Computed values

We ran the study of adsorption in HSE06 (starting from r2SCAN's structures) on the (110) face of cubic Ga5Sc3O12 [Ia-3d] and found that its HSE06 ΔE_ads(F) is -0.23 eV.

We ran the study of adsorption in HSE06 (starting from r2SCAN's structures) on the (010) face of orthorhombic CaBa3O4 [Amm2] and found that its HSE06 ΔE_ads(F) is 0.09 eV.

We ran the study of adsorption in HSE06 (starting from r2SCAN's structures) on the (100) face of monoclinic Hf4Ca3SrO12 [Pm] (remark: on one of two sides that nearly tie) and found that its HSE06 ΔE_ads(F) is 0.69 eV.

We ran the study of adsorption in HSE06 (starting from r2SCAN's structures) on the (100) face of monoclinic GaScO3 [C2/m] and found that its HSE06 ΔE_ads(F) is 2.32 eV.